Al(CH2CHCH2)Cl2 adsorbed on the Al/Ni termination of NiAl(110)
functional: r²SCAN+rVV10//rev-vdW-DF2
remark: the same calculation in rev-vdW-DF2 missed its lab check on binding energies
adsorption Gibbs free energy ΔG_ads(T, p) at T = 200 °C and p = 10 Pa, harmonic approximation: -0.63 eV
adsorption Gibbs free energy ΔG_ads(T, p) at T = 300 °C and p = 10 Pa, harmonic approximation: -0.34 eV
adsorption Gibbs free energy ΔG_ads(T, p) at T = 400 °C and p = 10 Pa, harmonic approximation: -0.05 eV

the reaction SiHOC(CF3)(CHC(CF3)(O))* → hfac* + SiH* on Cu(111), hfac: hexafluoroacetylacetonate
functional: r²SCAN+rVV10//rev-vdW-DF2
remark: the same calculation in rev-vdW-DF2 missed its lab check
ETS − EIS, with the adsorbed reactant as initial state: 0.72 eV

ZnGaInO4 in P2/m, oxygen self-interstitial (O_{i}), Ga and Zn ordered in rows, charge +1, spin 1/2, about Cs symmetry, nucleus: In with 6 O at 2.16 to 2.24 Å, 4.64 Å from the atom with the most spin
functional: PBEsol on HSE06 geometries
remark: the state is in doubt; the isotropic part lacks core polarization
¹¹⁵In isotropic hyperfine constant: -20.4 MHz
anisotropic ¹¹⁵In hyperfine interaction constant b (A∥ = a + 2b): -0.01 MHz

half-monolayer (2×1) phase of O in triply coordinated sites on Mo(110), C atom (bonded to O and Co, and to 3 Mo of the surface; one of 2 alike) of intact adsorbed CoCp(CO)2, adsorption density 0.89 nm⁻²
functional: r²SCAN ΔSCF on r²SCAN+rVV10 geometries
remark: not checked against measurements
C 1s core-level shift (CLS) referenced to gaseous CpCo(CO)₂ (C bonded to O and Co) after addition of the adsorbate-free substrate's work function: -2.91 eV
initial-state part of the C 1s shift (relative to C bonded to O and Co in gaseous CoCp(CO)2, after adding the adsorbate-free surface's work function): 0.73 eV
final-state (screening) part of the C 1s shift (relative to C bonded to O and Co in gaseous CoCp(CO)2, after adding the adsorbate-free surface's work function): -3.64 eV